Calculated properties

molybdenum silicide (Mo₃Si) in Pm-3n, Ca solute, chemical-potential range limited by precipitation of the pure elements or by vacancies forming spontaneously, without other compounds as competing phases by PBEsol on r2SCAN geometries (remark: the same calculation in r2SCAN missed its lab check) => equilibrium activation energy of diffusion by Mo vacancies, from its most stable site (Mo-rich) 4.98 eV, equilibrium activation energy of diffusion by Mo vacancies, from its most stable site (Si-rich) 4.49 eV
molybdenum phosphide (MoP) in P-6m2, Pd solute, chemical-potential range limited by precipitation of the pure elements or by vacancies forming spontaneously, without other compounds as competing phases by r2SCAN (remark: this method missed its lab check; this route is in doubt) => equilibrium activation energy of diffusion by Mo vacancies, from its most stable site (Mo-rich) 5.96 eV, equilibrium activation energy of diffusion by Mo vacancies, from its most stable site (P-rich) 4.55 eV